formula, space group, functional, remark, result
AgLaMg2, "F-43m, #216", DFT (PBEsol), doubtful, Drude plasma energy ħω_p averaged over directions 2.233 eV
Ge2LuTa2, "I4/mmm, #139", DFT (PBEsol), -, Drude plasma energy ħω_p averaged over directions 4.315 eV; Drude plasma frequency for light polarized in the basal plane 4.858 eV; ωp ∥ c 2.944 eV; ρ0λ averaged over transport directions 18.76 10⁻¹⁶ Ω m²; basal-plane resistivity scaling figure of merit (ρ0λ) 15.59 10⁻¹⁶ Ω m²; c-axis resistivity–mean free path product 31.65 10⁻¹⁶ Ω m²